* TlGaAlP3 (Imm2), (010) surface, 8.0 Å film: DFT-LDA (remark: doubtful: it includes the strain energy of another functional's geometry) surface energy 0.9 J/m²
* TaMoSSe3 (P3m1), As substituting for Se (site 2 of 3), under +1% of biaxial strain in the (0001) plane, 16.7% As: DFT (r2SCAN) density of states within about 0.4 eV of the Fermi level 0.448 states/eV per atom
* sodium molybdenum oxide (NaMoO$_{2}$) (R$\bar{3}$m, rhombohedral), (11$\bar{2}$0) surface plane, 5.6 Å film: DFT (PBEsol) mean distance to the nearest neighbour 2.049 Å, distance between the film's outermost nuclei 5.003 Å, shortest distance between two atoms 1.950 Å
* thallium lead tin telluride (Tl$_{2}$PbSnTe$_{4}$) (C2/m, monoclinic): PET-OMAD-S (machine-learned potential) energy of formation -0.3 eV per atom